Computed values

Cd2B2O5 (P-1, triclinic), Hg-on-B substitution (Hg_B) (site 1 of 2), 1 out of 8 by RS-DDH → calculated largest energy gap near the Fermi level 3.163 eV, calculated energy separation between the highest filled and lowest empty states 3.163 eV, net spin magnetic moment per cell 1 μB, highest spin magnetic moment among all atomic sites 0.511 μB
AgInSSe (I212121, orthorhombic), Ga-on-In substitution (Ga_In), 1 out of 8 by r2SCAN → calculated largest energy gap near the Fermi level 0.707 eV, calculated energy separation between the highest filled and lowest empty states 0.707 eV
Ga8P3As5 (R3m) by GAM → calculated largest energy gap near the Fermi level 1.134 eV, calculated energy separation between the highest filled and lowest empty states 1.134 eV
In4Ga2P5As (Cm), neutral P vacancy (site 3 of 5), 36-atom cell by r²SCAN+D3(BJ) → calculated largest energy gap near the Fermi level 0.224 eV, calculated energy separation between the highest filled and lowest empty states 0.000 eV
Cs2HfF4Cl2 (C2/m, monoclinic), Se-on-Cl substitution (Se_Cl), 1 out of 8 by HSE12 → calculated largest energy gap near the Fermi level 3.453 eV, calculated energy separation between the highest filled and lowest empty states 2.208 eV, net spin magnetic moment per cell 1 μB, highest spin magnetic moment among all atomic sites 0.541 μB
Cu2CdGeTe4 (I-42m), Pd substituting for Cd, 1 in 4 by HSE06 → calculated largest energy gap near the Fermi level 0.214 eV, calculated energy separation between the highest filled and lowest empty states 0.000 eV
LaYTl2S4 (P2/m) by DD-r²SCANH → calculated largest energy gap near the Fermi level 2.636 eV, calculated energy separation between the highest filled and lowest empty states 2.636 eV
BaMgAg2V2O8 (P-3) by WC → calculated largest energy gap near the Fermi level 2.766 eV, calculated energy separation between the highest filled and lowest empty states 2.766 eV